First-principles data

With r2SCAN, we obtain for LaNi3B2 (P6/mmm) a shear modulus μ of 60 GPa and a Young's modulus of 161 GPa. Calculations on WTe (P63/m) with r2SCAN+rVV10 yield a V/N of 27 A^3/atom. With HSE06, we obtain for TlSeO4 (R32, no. 155) a V/N of 17 A^3/atom. With r2SCAN+U, we obtain for WCl3 (P63/mcm) a largest atomic magnetic moment of 1.86 Bohr magnetons and a net magnetization of 0.00 T.